DFT results

Compound; Space group; System; Theory; Result
tetragonal CuHg2GaSe4; I-4, No. 82; +2.25% shear strain between [110] and [001]; r2SCAN+rVV10; "elastic strain energy 1.102 meV atom⁻¹; shear stress τ 0.633 GPa"
CdZn4O5; R3m; +3% biaxial strain in the (0001) plane; DFT-r2SCAN; "elastic strain energy 14.12 meV atom⁻¹; mean in-plane normal stress in the tension-positive convention 5.852 GPa"